pristine W(110), surface W atom (bonded to 10 W, and to F and Mo of the adsorbate; level with the adsorbate-free surface's top heavy atom; one of 2 alike) beside the adsorbed product of the step MoF6 → MoF5* + F*, areal coverage of 0.88 per square nanometer; PBEsol ΔSCF on r2SCAN+rVV10 geometries (remark: its lab check passed, but had no case like this; the product may have lower forms); W 4f7/2 binding energy (referenced to the Fermi level, calibrated to one measured line): 31.35 eV; ΔBE(W 4f7/2) vs. the substrate peak: -0.05 eV